DFT results

## HfZr2Se3Te3 (P31m)
PET-OMAD-S (machine-learned potential) results
remark: doubtful: it includes the strain energy of another functional's geometry
formation energy referenced to the P3m1 phases of ZrSeTe and HfSeTe: 0.338 meV atom⁻¹